TASK gives interstitial H near the Al₂O₃/Si(001) interface (0.2 Å into the Si from interface 2, the lower (001) face of Si against Al2O3, bonded to 1 O at charge +1, bonded to 1 Si at charge -1) (remark: one site in one model; the same calculation in HSE06 missed its lab check) a Hubbard U of the defect level, U_eff, with q = 0 as the middle charge state of -0.27 eV.

r²SCAN-D4//ωB97X-D3(BJ) predicts that the reactant complex of the gas-phase reaction MoCl5 + Si(OCH3)(OSiH3)3 → Mo(OSi(OSiH3)3)Cl4 + CH3Cl (doublet; second reactant: a molecular model of a methoxy group; surface modeled: silica) (remark: not checked against measurements) has a ΔH_298 with respect to the isolated reactants of -58.0 kJ mol⁻¹.

r²SCAN+rVV10//rev-vdW-DF2 predicts that Zn(C₂H₅)(acac)/Mo(110) (acac: acetylacetonate) (remark: the same calculation in rev-vdW-DF2 missed its lab check on binding energies; some starts fell apart, so it may be short-lived) has an adsorption free energy in the harmonic approximation at 200 °C and 10 Pa of -2.50 eV, an adsorption free energy in the harmonic approximation at 300 °C and 10 Pa of -2.17 eV and an adsorption free energy in the harmonic approximation at 400 °C and 10 Pa of -1.85 eV.

PBE0-D3(BJ)/SMD//B3LYP-D4 gives the Si(OH)₃-NHSiH₃ + H2O reaction in aqueous solution (Si–N cleavage, silicon nitride cluster model) (+3 explicit H2O, pure H2O, associative) (remark: this method missed its lab check) a ΔG of the reactant complex vs. separated reactants (25 °C) of 7.0 kJ mol⁻¹, a ΔG_TS1 vs. isolated reactants (Si–O bond making plus 2 H transfers, T = 25 °C) of 83.7 kJ mol⁻¹, a Gibbs free energy of the intermediate (adduct) relative to the separated reactants at 25 °C of 27.6 kJ mol⁻¹ and a relative free energy of the product complex (PC) at 25 °C, with the sum of the isolated reactants set to zero of -23.9 kJ mol⁻¹.

r²SCAN+rVV10 gives the reaction MoF6 → MoF5* + F* at a full inhibitor layer of ethanol (bound by EtOH + OH* → C2H5O* + H2O; 3.4 per nm²), less one molecule per cell, on a-SiO₂ with a surface OH coverage of 4.1 per nm² (1.45 nm² periodic slab model) (remark: not checked against measurements; a product has no bond to the surface, and might desorb; one patch of a glass that a learned potential made; the slab has a lower form) a reaction energy from the separated reactants to the adsorbed products of -0.89 eV.

r²SCAN+rVV10 predicts that the band of the Si-Cl stretch of Cl bonded to Si (the lower in wavenumber of 2 such; 2 modes per cell) at the reacting site after the step SiH2Cl2(g) → SiH2Cl* + Cl* (at the two atoms of one dimer (bare Si and bare C)) on Si(001)-2×1 with all other surface sites capped by H (slab model with a cell area of 2.4 nm²) (remark: the product may have lower forms; less sure, as it couples to atoms that were held) has an intensity-weighted mean harmonic frequency of 518 cm⁻¹ and a harmonic frequency of the deuterated isotopologue (D replacing H) of 516 cm⁻¹.

HSE06 ΔSCF on r²SCAN geometries predicts that F on O's site next to Ge on Zr's site in monoclinic ZrO2 in P21/c (charge -1, on the O site with 3 Zr at 2.05 to 2.16 Å, atom: Zr with 6 O at 2.05 to 2.25 Å and 1 F at 2.21 Å, 2.2 Å from the defect) (remark: such values missed their lab check, which had only other elements) has a Zr 3d core-level binding energy shift from the defect-free crystal of -0.09 eV.

harmonic transition-state theory on r²SCAN+rVV10//rev-vdW-DF2 gives the reaction CH3CO* → CH3C* + O* on Ir(111) (remark: the same calculation in rev-vdW-DF2 missed its lab check on barriers) a log10 of the rate constant of the forward reaction in s⁻¹ at 200 °C of -3.4, a log10 of the rate constant of the forward reaction in s⁻¹ at 300 °C of -0.6, a log10 of the rate constant of the forward reaction in s⁻¹ at 400 °C of 1.3 and a log10 of the backward rate constant in site⁻¹ s⁻¹ at 300 °C and unit coverages of -2.4.